Computed values

compound, case, method, remark, solution energy (taking up hexagonal La2O3 and H2O and giving off monoclinic HfO2) [eV per La]
unsupported 6-cation-layer (001) slab cleaved from ferroelectric o-HfO2 (Pca21), "polar axis c, 1×2 cell, with 2 × (OH⁻ added on the positive face and H⁺ added on the negative face), doped with 1 La for Hf and 1 interstitial H per 52 Å² cell, dopants in the outermost cation layer at the polarization's negative face", r2SCAN on r2SCAN+rVV10 geometries, not checked against measurements, -2.276